Computed values

compound, symmetry, system, functional, remark, electronic density of states near the Fermi level (within about 0.2 eV) [states/eV per atom]
orthorhombic Br1 O1 Ti1, Pmmn, "sheet, 2 layers", rev-vdW-DF2, -, 0.531
trigonal nickel copper antimonide (NiCuSb₂), P-3m1, "(11-20)-oriented surface, 8.1 Å film", DFT-r2SCAN, -, 0.397
monoclinic molybdenum rhenium selenide (MoReSe₄), Cm, "sheet, 1 layer", rev-vdW-DF2, -, 0.424
ZnAuGe2, Pmn21, "(100) surface, 6.0 Å film", revPBE, -, 0.346
tetragonal In-Bi compound InBi(100) surface, P4/nmm, 7.4 Å film, PW91, doubtful, 0.595
TiSnS2Se2, C2/m, -, PBE+rVV10L, -, 0.287
CuSnO2, P4mm, "sheet, 1 layer", DFT (LDA), doubtful, 0.227
θ-CuGa₂(001) surface, -, 11.5 Å film, DFT (LDA), -, 0.386
tetragonal Rh-Au-Pb compound RhAuPb₄(100) surface, I422, 10.7 Å film, DFT-PBEsol, -, 0.582
CuSe, F-43m, "(110) surface, 9.6 Å film", DFT-r2SCAN, -, 0.752
Ta-Nb-Ru compound TaNb₃Ru₄, -, "(010) film, about 12 Å thick (on the ordered crystal's own axes), with W for the outermost Nb", DFT-PBE, -, 0.816
tetragonal V-Ir compound VIr₃(100) surface, I4/mmm, 5.7 Å film, DFT-PBEsol, -, 1.329